Calculated properties

r²SCAN+SOC predicts that a neutral Pd vacancy in WPd2Ag [P4/mmm] (32-atom cell) has a density of electronic states g(E) within roughly 0.4 eV on either side of the Fermi level of 0.534 states/eV per atom.

PBEsol predicts that SrLaO4 [No. 12] has a density of electronic states g(E) within roughly 0.4 eV on either side of the Fermi level of 0.862 states/eV per atom, a G_H of 29.08 GPa, a Young's modulus (Voigt–Reuss–Hill average) of 77.32 GPa, a ν_VRH of 0.329, a longitudinal sound velocity v_l (polycrystalline) of 4.725 km/s and a polycrystalline shear wave velocity of 2.383 km/s.

HISS gives RbKC2(010) surface [No. 62] (thickness t = 5.7 Å) a theoretical E_g^dir of 3.856 eV.

PBEsol gives B5PAs2Sb2 [No. 44] (remark: doubtful: the gap is so narrow that the bands may be inverted) a hole effective mass (harmonic mean over directions) of 0.232 mₑ.

r2SCAN gives Sb(Bi) in Pd2AuBi [No. 225] (1 out of 8) a density of electronic states g(E) within roughly 0.4 eV on either side of the Fermi level of 0.348 states/eV per atom.

r2SCAN gives Ir(V) in D022 VAl3 [No. 139] (1 out of 9) a ΔE_sub of -0.15 eV.

LDA (VWN) predicts that Sn(Al) in HfRuCoAl [No. 216] (1 out of 8) has a density of electronic states g(E) within roughly 0.4 eV on either side of the Fermi level of 0.390 states/eV per atom.

PBEsol gives Li(Pd) in Ti6PdAu [No. 200] (1 out of 4) a ΔE_sub of 2.81 eV.

r²SCAN+rVV10 gives La3Rh18Ga2Si10 [No. 5] (pair in the far arrangement) a density of electronic states g(E) within roughly 0.4 eV on either side of the Fermi level of 0.365 states/eV per atom.

r²SCAN+rVV10 predicts that RuCoNi6Si8 [No. 6] has a density of electronic states g(E) within roughly 0.4 eV on either side of the Fermi level of 0.274 states/eV per atom.

PBEsol gives neutral N(i) in Fe2CoGa [No. 123] (32-atom supercell, referenced to the pure elements) an energy of formation of -0.88 eV.

r²SCAN+SOC gives Ca4SnP [No. 123] (remark: doubtful: it includes the strain energy of another functional's geometry) an E_f of -0.88 eV atom⁻¹.

r²SCAN+rVV10 predicts that neutral H(i) in CoPd9Cu2 [No. 123] (calculated in a cell of 48 atoms) (remark: not the ground state) has a density of electronic states g(E) within roughly 0.4 eV on either side of the Fermi level of 0.888 states/eV per atom, a degree of spin polarisation around E_F of -20.14 % and a largest local spin magnetic moment μ_spin of 2.341 μ_B.

r2SCAN predicts that Nb2WMo4 [No. 42] has a volume per atom of 16.3 Å3/atom.

PET-OMAD-S (machine-learned potential) gives Mg(In) in Cu2In [No. 227] (1 out of 8) a ΔE_sub of -0.59 eV.

PBEsol gives layered α-LiAlO2 a static k value of 11.2.